DFT results

According to WC, LaMn₂SiN (Cmcm, No. 63) has a maximum site-projected spin moment of 2.925 Bohr magnetons.